First-principles data

According to r²SCAN+rVV10, monoclinic AsBiLa4S2 (P2/m) has a C11 of 120 GPa, a C12 of 38.5 GPa, a C13 of 53.6 GPa, a C22 of 124 GPa, a C23 of 54.7 GPa and a C33 of 108 GPa.
According to DFT (r2SCAN), monoclinic HgLi2S2 (C2/m) has an electron effective mass at 8° from c* of 0.22 m_e, an electron effective mass along b of 1.0 m_e and an electron effective mass at 8° from the a axis of 1.4 m_e.
According to DFT (r2SCAN), orthorhombic Am2GaO7Sb (Imma) has an abs(C_Q) for Sb of 166 MHz and a highest nuclear quadrupole resonance frequency of antimony of 49.1 MHz.
At the DFT (r2SCAN) level, tetragonal Ga3Ir2Pd (P4/mmm) shows a zz component of the Pd electric-field-gradient tensor in its principal axis system of 3.76 ×10²¹ V/m², a (V_xx − V_yy)/V_zz at the Pd site of 0.00, an abs(C_Q) for Pd of 59.9 MHz and a highest nuclear quadrupole resonance frequency of palladium of 18.0 MHz.
According to DFT (r2SCAN), orthorhombic Nb3Ru4Sc (Pmmm) has an interband imaginary permittivity ε″ at 3 eV of 28 and an interband imaginary permittivity ε″ at 5 eV of 16.
According to DFT (r2SCAN), CdCN2 (R-3m) has an abs(C_Q) for N of 0.649 MHz and a highest nuclear quadrupole resonance frequency of nitrogen of 0.487 MHz.
According to DFT (r2SCAN), BaBe2Si2O7 (Pnma) has a Pugh ratio (K/G) of 1.41, a longitudinal speed of sound of 6.72 km/s, a shear wave velocity of 4.05 km/s, an average elastic wave velocity v_m of 4.48 km/s, a Debye temp. of 597 K and a minimal lattice thermal conductivity (k_min) of 1.7 W/m·K.
According to r²SCAN+U, triclinic Gd7O26Ti8 (P1) has a depth of the other spin channel's band edge below the valence band maximum of 2.19 eV and an opposite-spin CBM relative to the overall CBM of 0.03 eV.
According to DFT (r2SCAN), rhombohedral F6K2LaRb (R3) has an effective mass of electrons in the (001) plane of 0.65 m_e and an effective electron mass in the c direction of 0.60 m_e.
According to DFT (r2SCAN), orthorhombic La3Pd2Sn7 (Cmmm) has a density of states at the Fermi energy of 0.33 per eV per atom.
At the r²SCAN+rVV10 level, hexagonal RbSe2U (P63/mmc) shows a DOS at E_F with SOC of 0.20 per eV per atom.
At the DFT (r2SCAN) level, hexagonal Ge2PtRhZn4 (P-6m2) shows a mean atoms-in-molecules (AIM) basin volume for Rh of 18.1 Å^3, a mean atoms-in-molecules (AIM) basin volume for Pt of 21.1 Å^3, a mean atoms-in-molecules (AIM) basin volume for Zn of 13.1 Å^3 and a mean atoms-in-molecules (AIM) basin volume for Ge of 16.2 Å^3.